First-principles data

MoRu2Ni, (100) film, about 8 Å thick ({11-20} on the underlying hexagonal axes)
functional: PBEsol
a-axis lattice constant: 4.598 angstrom
lattice constant b: 8.420 angstrom
average nearest-neighbor distance: 2.523 angstrom
distance between the outermost atomic planes: 6.586 angstrom